According to r2SCAN, intermetallic MoFe3Pt4 (P4/mmm) has a density of 15.24 g/cm³, an energy above competing phases of 52 meV/atom, a cohesive energy of 5.58 eV/atom and a states at Fermi level of 0.48 per eV per atom.
At the r2SCAN+rVV10 level, 2H-MoS2 shows a density of 4.90 g/cm³, an energy above competing phases of -258 meV/atom and a cohesive energy of 5.04 eV/atom. Experiment gives MoS2 (P63/mmc) a density of 5.06 g/cm³ (molybdenite) and a cohesive energy of 5.18 eV per atom.
According to r2SCAN+rVV10, RaAg2GeS4 (I222) has a density of 5.51 g/cm³, an energy above competing phases of -28 meV/atom and a cohesive energy of 3.96 eV/atom.
At the r2SCAN level, Cs2HfW3O12 (cesium hafnium tungsten oxide) (P4332) shows a density of 6.96 g/cm³, an energy above competing phases of -12 meV/atom and a cohesive energy of 6.30 eV/atom.
According to PBE0, Ba31O30(OH)Br (Cm) has a density of 5.86 g/cm³ and an energy above competing phases of 26 meV/atom.
At the r2SCAN+rVV10 level, HfRe2N6 (hafnium rhenium nitride) (C2/m) shows a density of 8.35 g/cm³, an energy above competing phases of 206 meV/atom and a cohesive energy of 6.04 eV/atom.
At the r2SCANh level, Cu17In9Ga9RhO36 (P3m1) shows a density of 6.47 g/cm³.
According to r2SCAN, HgPb3 (Pm-3m) has a density of 11.61 g/cm³, an energy above competing phases of 22 meV/atom, a cohesive energy of 2.21 eV/atom and a states at Fermi level of 0.46 per eV per atom.
At the r2SCAN level, W8Ir2PtC7 (tungsten iridium platinum carbide) (P-6m2) shows a density of 17.14 g/cm³, a cohesive energy of 7.76 eV/atom and a states at Fermi level of 0.26 per eV per atom.
According to r2SCAN, AlBO3 (Pnma) has a density of 3.49 g/cm³, an energy above competing phases of 49 meV/atom and a cohesive energy of 6.57 eV/atom.
At the r2SCAN level, Mn2NiSi (manganese nickel silicide) (F-43m) shows a density of 6.80 g/cm³, an energy above competing phases of 124 meV/atom, a cohesive energy of 4.24 eV/atom and a states at Fermi level of 0.61 per eV per atom.
At the r2SCAN level, Y2ZnSe4 (yttrium zinc selenide) (P63mc) shows a density of 4.89 g/cm³, an energy above competing phases of 39 meV/atom and a cohesive energy of 4.61 eV/atom.
At the r2SCAN level, LaWO4 (Cmc21) shows a density of 7.89 g/cm³, an energy above competing phases of 48 meV/atom, a cohesive energy of 6.84 eV/atom and a states at Fermi level of 0.22 per eV per atom.
At the r2SCAN+rVV10 level, Gd4O3(O2)3 (Cm) shows a density of 7.40 g/cm³, an energy above competing phases of 110 meV/atom and a cohesive energy of 6.13 eV/atom.
At the r2SCAN level, BiScO3 (Pca21) shows a density of 7.36 g/cm³ and a cohesive energy of 5.50 eV/atom.
At the r2SCAN level, SrPtSi (strontium platinum silicide) (P213) shows a density of 7.48 g/cm³, an energy above competing phases of -153 meV/atom, a cohesive energy of 5.14 eV/atom and a states at Fermi level of 0.17 per eV per atom.
According to r2SCAN, Sc3Nb2InB8Sb (P3m1) has a density of 5.81 g/cm³, an energy above competing phases of 129 meV/atom, a cohesive energy of 6.09 eV/atom and a states at Fermi level of 0.28 per eV per atom.
According to r2SCAN, Ni2GeP (Pbca) has a density of 7.08 g/cm³, an energy above competing phases of 28 meV/atom, a cohesive energy of 4.49 eV/atom and a states at Fermi level of 0.47 per eV per atom.
According to r2SCAN+rVV10, RbBa3Hf3O8F3 (P4/nmm) has a density of 7.40 g/cm³, an energy above competing phases of 16 meV/atom and a cohesive energy of 6.68 eV/atom.
According to r2SCAN+rVV10, RbIn9As8Te2 (R3m) has a density of 5.39 g/cm³, an energy above competing phases of 90 meV/atom, a cohesive energy of 3.08 eV/atom and a states at Fermi level of 0.19 per eV per atom.
According to r2SCAN, intermetallic Ni43Au14Al2 (P-3) has a density of 12.09 g/cm³, an energy above competing phases of 75 meV/atom, a cohesive energy of 4.31 eV/atom and a states at Fermi level of 0.89 per eV per atom.
According to r2SCAN+rVV10, KLa2Te3 (potassium lanthanum telluride) (P-3m1) has a density of 5.29 g/cm³, an energy above competing phases of 9 meV/atom, a cohesive energy of 4.58 eV/atom and a states at Fermi level of 0.34 per eV per atom.
At the r2SCAN+rVV10 level, ScZr5ZnSb (scandium zirconium zinc antimonide) (Pmm2) shows a density of 6.69 g/cm³, an energy above competing phases of 122 meV/atom, a cohesive energy of 5.12 eV/atom and a states at Fermi level of 0.95 per eV per atom.
At the r2SCAN level, Au4Ge3P5 (P1) shows a density of 8.17 g/cm³, an energy above competing phases of 19 meV/atom, a cohesive energy of 3.67 eV/atom and a states at Fermi level of 0.16 per eV per atom.